pristine am-InGaZnO$_4$ surface, surface Ga atom (bonded to 3 O; 1.3 Å below the adsorbate-free surface's top heavy atom) beside reacted AlMe2Cl (split into CH3AlCl (on O) and CH3 (on O)), coverage 0.86 per nm²
functional: HSE06 ΔSCF on r2SCAN+rVV10 geometries
remark: its lab check passed, but had no case like this; one small patch, and a learned potential made the glass; its calibration, in a metal, may not carry over; other products may be lower
core-level Ga 2p3/2 binding energy (from the vacuum level of the adsorbate-free surface, calibrated to one measured line): 1123.57 eV

Si(100)-(2×1), with one H on each dimer atom, after replacing 1.7 H per nm² by Br, removal of one surface atom as SiBr(g), 1.18 nm² cell
functional: r2SCAN+rVV10
remark: not checked against measurements; an upper bound
removal energy (at the easiest site found, with any ligands taken from the surface): 6.35 eV

Ni(cyclo-CCHCHCHCH)* → Ni* + cyclo-CCHCHCHCH* on Ni(111)
functional: rev-vdW-DF2
remark: this method puts whole depositions too far uphill
reaction energy (each species adsorbed separately): 0.79 eV

(010)-oriented 180° domain boundary in polar orthorhombic HfO$_2$, space group Pca2_1, with the tetragonal pattern reversed and the polar layers shifted by half a cell, strained across the polar axis by +1.5% along a and 0% along b
functional: HSE06 on r2SCAN+rVV10 geometries
remark: not checked against measurements
calculated band gap (of a single domain, on the supercell's k-mesh): 6.11 eV
calculated band gap (with the walls, on the supercell's k-mesh): 5.37 eV
valence band edge relative to a single domain's: 0.50 eV
conduction band edge relative to a single domain's: -0.24 eV

amorphous oxide of Ga and Zn in the atomic ratio 2:1, O atom (neighbours Ga at 1.87 Å (which has 4 O), Zn at 2.00 Å (5 O), Zn at 2.00 Å (3 O), Ga at 2.33 Å (5 O); H at 2.22 Å; 2.22 Å from the defect) at an O vacancy holding one H (charge -1; as H on metal; the missing O was bonded to 2 Ga and 1 Zn; nearest metals Ga at 1.3 Å, Ga at 2.0 Å, Zn at 2.1 Å, Ga at 3.1 Å and Ga at 3.3 Å)
functional: LAK on r2SCAN geometries
remark: such values missed their lab check; a learned potential made the glass; metals trap two of the electrons, and in HSE06 such forms are almost never as stable as charge +1
quadrupole coupling C_Q of ¹⁷O: 4.52 MHz
field-gradient asymmetry η: 0.51

Rh(111) with adsorbed SiBr$_4$ and no other surface species or termination layer, coverage 1.01 per nm², reacted: split into SiBr (on Rh) and 3 × Br (on Rh), 3 Br-Si bonds opened
functional: rev-vdW-DF2
remark: the same calculation in r2SCAN+rVV10 missed its lab check; other products may be lower
reactive adsorption energy from the gas (negative if exothermic): -4.77 eV

aqueous-phase hydrolysis of the In-Sb linkage by water in the In(OH)$_2$(H$_2$O)-SbH$_2$ cluster representing InSb, 3 further explicit waters, in pure water, hydrolysis
functional: LC-ωPBE-D3(BJ)/SMD//B3LYP-D4
remark: this method missed its lab check; no saddle was found, so a constrained structure stands in for it; includes the metal's uptake of water; the metal may hold too few waters
Gibbs energy of the second transition state relative to the separated reactants (In-Sb breaks, 25 °C): 60.3 kJ/mol

HfCp2Me2 adsorbed on TiN(111), with a full layer of NH in the places of the next N, coverage 1.08 per nm², intact
functional: r2SCAN+rVV10
remark: not checked against measurements; an idealized termination
adsorption energy (negative if bound): -0.79 eV

reaction MoH2(EtCp)* → MoH(EtCp)* + H* on Mo(110)
functional: r2SCAN+rVV10//rev-vdW-DF2
remark: the same calculation in rev-vdW-DF2 missed its lab check
activation barrier from the adsorbed reactant: 0.33 eV

BH/W(110), 1.14 nm² cell
functional: rev-vdW-DF2
mean formation energy per adsorbate (20.2 per nm², against BH3(g) and H2(g)): -1.69 eV
mean formation energy per adsorbate (23.7 per nm², against BH3(g) and H2(g)): -1.48 eV

amorphous In-Zn oxide (In:Zn = 1:1), In atom (bonded to 6 O at 2.12 to 2.34 Å) (the higher in coupling of 2 such), defect-free, quenched sample 4
functional: r2SCAN
remark: such values missed their lab check, which had only other elements; a learned potential made the glass; the sign means little, as η is near 1
quadrupole coupling C_Q of ¹¹⁵In: 197 MHz
field-gradient asymmetry η: 0.91

dissociation of adsorbed N(CH$_3$)$_3$ into adsorbed CH$_3$N(CH$_2$)CH$_3$ and H on Ru(0001)
functional: harmonic transition-state theory on r2SCAN+rVV10//rev-vdW-DF2
remark: the same calculation in rev-vdW-DF2 missed its lab check on barriers
log10 of the forward rate constant in s⁻¹ (200 °C): 7.2
log10 of the forward rate constant in s⁻¹ (300 °C): 8.2
log10 of the forward rate constant in s⁻¹ (400 °C): 8.9
log10 of the backward rate constant in s⁻¹ (300 °C, per site at unit coverages): 3.2
log10 of the reaction probability per collision from the gas (300 °C): 0.0

amorphous Si$_3$N$_4$ (NH$_2$: 4.3 nm⁻², NH: 4.3 nm⁻²), O atom (in O2; bonded to O, and to Si of the surface) of reacted O2 (split into O (on N) and O (on Si)), coverage 0.86 per nm²
functional: r2SCAN ΔSCF on r2SCAN+rVV10 geometries
remark: its lab check passed, but had no case like this; one small patch, and a learned potential made the glass; the surface is metastable, as it has a lower form; other products may be lower; less sure, as electrons probably drifted into a level that the hole pulls down
core-level O 1s binding energy (from the vacuum level of the adsorbate-free surface, calibrated to one measured line): 534.45 eV

the gas-phase dissociative ionization e⁻ + GaMe(OSiMe3) → Ga(OSiMe3)⁺ + CH3 + 2 e⁻
functional: r2SCAN-D4//ωB97X-D3(BJ)
remark: not checked against measurements
thermochemical threshold energy at 0 K: 9.40 eV

free-standing β-Ga$_2$O$_3$ (001) slab (C2/m phase) with 6 cation layers, indexed on a 12.2 × 3.0 × 5.8 Å cell, 2×1 cell, with 1 NH3 taken up on each face per 37 Å² cell
functional: r2SCAN+rVV10
remark: not checked against measurements
mean bond length in cation layer 1 (counted from the surface, mean of both faces): 1.956 Å
mean bond length in cation layer 2 (counted from the surface, mean of both faces): 1.930 Å
mean bond length in cation layer 3 (counted from the surface, mean of both faces): 1.930 Å

α-quartz silica, $\mathrm{As_{O}}$, net spin 1 μB at charge +2 and 0 μB at charge +1, in a metastable form at charge +1
functional: HSE06
remark: it has rearranged away from the named sites; a lower state was found; such energies were too low in their lab check
vertical emission energy if radiative (electron capture at charge +2): 3.56 eV
vertical photoionization energy (electron release from charge +1): 5.56 eV
vertical emission energy if radiative (hole capture at charge +1): 2.26 eV
vertical photoionization energy (hole release from charge +2): 4.26 eV

amorphous multicomponent oxide with In, Ga and Zn cations in a mole ratio of 1:1:4, Zn atom (bonded to 5 O; 3.63 Å from the defect) at an O vacancy (charge +2; the missing O was bonded to 2 In, 1 Ga and 1 Zn; nearest metals In at 1.9 Å, Zn at 2.0 Å, Ga at 2.4 Å, In at 2.6 Å and Zn at 3.2 Å)
functional: r2SCAN
remark: such values missed their lab check; a learned potential made the glass
quadrupole coupling C_Q of ⁶⁷Zn: 22.8 MHz
field-gradient asymmetry η: 0.67

rutile polymorph of TiO$_2$, (001) film at +3% biaxial strain, space group I-4, the ideal rutile cell's axes a ≤ b
functional: r2SCAN+rVV10
remark: not checked against measurements; from finite fields, so perhaps 2-3% low
optical permittivity along a: 5.78
optical permittivity along b: 5.78
optical permittivity along c: 7.39

CH$_3$CHCH adsorbed on the Al-terminated Al$_3$Ti(110) surface
functional: optB88-vdW//rev-vdW-DF2
remark: the same calculation in rev-vdW-DF2 missed its lab check
formation energy (against CH4(g) and H2(g)): 2.60 eV

w-ZnO:Cd with Cd at 8.33% of cation sites, stress-free, one quasi-random Zn44Cd4O48 cell
functional: HSE06
remark: not checked against measurements
lattice constant a: 3.280 Å
lattice constant c: 5.259 Å

perovskite SrHfO3, (001) film at -1% biaxial strain, space group P21/m, pseudocubic axes a ≤ b
functional: PBEsol
remark: not checked against measurements
lattice constant a: 4.031 Å
lattice constant b: 4.031 Å
lattice constant c: 4.101 Å
volume per formula unit: 66.63 Å³
mean bond angle at the anions that join octahedra: 155.9 degrees
largest deviation of a cell angle from 90°: 0.4 degrees

SiO2 on Si(001) under 1.5% biaxial tension, O atom (bonded to 2 Si at 1.63 Å with an angle of 151°; 6.0 Å from the defect's centre; 5.0 Å into the amorphous SiO2 from the interface) at interstitial H (charge +1; 4.7 Å into the amorphous SiO2 from the interface) in a stack
functional: HSE06 ΔSCF
remark: atoms' shifts narrowly missed their lab check; one small model of the interface
core-level O 1s binding-energy shift (relative to the mean line inside the amorphous SiO2 without the defect): 0.56 eV

gaseous Ru(CO)2(py), name: dicarbonyl(pyridine)ruthenium
functional: ωB97M-V//ωB97X-D3(BJ)
remark: not checked against measurements
adiabatic ionization energy: 6.03 eV

silicon–carbon bond cleavage by the F⁻ ion in water for SiC or SiCO modeled as the cluster Si(OH)$_3$-CH$_2$SiH$_3$, 1 further explicit water, etchant at 1 mol/L, associative path
functional: LC-ωPBE-D3(BJ)/SMD//B3LYP-D4
remark: this method missed its lab check; B3LYP-D4 and ωB97M-V disagree, so the saddle may be misplaced; with so few waters the separated reactants lie too high, so the etchant seems too reactive
Gibbs energy barrier at 25 °C (largest rise from the reactants or any minimum reached first): 118.9 kJ/mol
log10 of the Eyring rate per bond in s⁻¹ (25 °C, 1 mol/L of etchant): -8.0